Computed values

ordered Mg$_{0.5}$Zn$_{0.5}$O [#12], neutral Zn vacancy (V$_\text{Zn}$) (site 1 of 2), cell size N$_{atoms}$ = 24
functional: PBEsol
net spin moment of the cell: 1.949 μB
largest spin moment on one atom: 0.188 μB

rhombohedral BaTiO3 [R3m], neutral Ba vacancy, 35-atom cell
functional: PBE
remark: doubtful
net spin moment of the cell: 1.978 μB

ordered Si$_{0.5}$Ge$_{0.5}$ [#156], P at the Ge position (P$_\text{Ge}$), sublattice concentration 1/18
functional: LDA
remark: doubtful
net spin moment of the cell: 0.004 μB
largest spin moment on one atom: 0.000 μB

ordered Ga$_{0.5}$Al$_{1.5}$BN$_{3}$ [#8], Pb at the Al position (Pb$_\text{Al}$) (site 3 of 3), sublattice concentration 1/9
functional: LDA
net spin moment of the cell: 1 μB
largest spin moment on one atom: 0.344 μB